DFT results

Within GGA-PBE, a freestanding sheet of HfTiSe2Te2 (uniaxial ΔL/L0 = -1.2% along the in-plane direction orthogonal to a shortest lattice vector) is found to have a work function of 4.94 eV. Within GGA-PBEsol, a freestanding sheet of niobium diselenide (biaxial in-plane strain ε = -2.4%) is found to have a work function of 5.54 eV. A freestanding sheet of CrTaTe4 was studied in GGA-PBEsol, where its work function equals 4.64 eV. A freestanding sheet of NbW2S3Se3 was studied in rVV10 (remark: doubtful), where its work function equals 5.85 eV. A freestanding sheet of GeSb2S4 (in the GeSb2Se4 lattice) was studied in DFT-LDA (remark: doubtful), where its work function equals 6.41 eV. A freestanding sheet of WMoS2Te2 (biaxial in-plane strain ε = +4%) was studied in GGA-PBE (remark: doubtful), where its work function equals 5.08 eV. Within r²SCAN, a freestanding sheet of TaSnS3Se (biaxial in-plane strain ε = -1%) is found to have a work function of 5.37 eV. A freestanding sheet of ZrSnSe4 (biaxial in-plane strain ε = -2.4%) was studied in PW91, where its work function equals 5.66 eV. A freestanding sheet of zirconium ditelluride was studied in revPBE, where its work function equals 4.81 eV. A freestanding sheet of NbOSe was studied in GGA-PBE (remark: doubtful), where its work function equals 5.55 eV. Within GGA-PBEsol, a freestanding sheet of vanadium(III) chloride is found to have a work function of 5.72 eV. Within GGA-PBE, a sheet of C (remark: doubtful) is found to have a work function of 4.34 eV. Within GGA-PBE, a sheet of TaVS2Se2 (on the lattice of TaNbS2Se2) is found to have a work function of 5.17 eV. Within GGA-PBE, a freestanding sheet of NbSSe (biaxial in-plane strain ε = +1.5%) (remark: doubtful) is found to have a work function of 5.89 eV. A sheet of NbWS4 was studied in WC, where its work function equals 6.02 eV. A freestanding sheet of molybdenum disulphide (biaxial in-plane strain ε = +1%) was studied in DFT-LDA, where its work function equals 5.96 eV. Within HSE, a freestanding sheet of vanadium diselenide (biaxial in-plane strain ε = +0.5%) (remark: not the ground state; doubtful: this k-mesh is coarse for a metal) is found to have a work function of 4.84 eV. Within DFT-LDA, a sheet of HfNbS4 (-2% biaxial strain in its plane) is found to have a work function of 5.59 eV. A sheet of VS2 (+0.8% biaxial strain in its plane) was studied in r²SCAN (remark: doubtful: a missing or small moment may come from starting with too little spin, or none), where its work function equals 5.63 eV. Within GGA-PBEsol, a freestanding sheet of NbOTe (in the NbOSe lattice) (remark: doubtful) is found to have a work function of 4.23 eV. Within GGA-PBE, a freestanding sheet of WPt2S6 is found to have a work function of 4.98 eV. A freestanding sheet of Mn4Se3Te was studied in GGA-PBEsol (remark: doubtful), where its work function equals 4.18 eV. Within GGA-PBE, a freestanding sheet of GeSc2Se2Te2 (remark: doubtful) is found to have a work function of 4.83 eV. Within r²SCAN, a freestanding sheet of niobium disulphide (biaxial in-plane strain ε = +6%) is found to have a work function of 6.29 eV.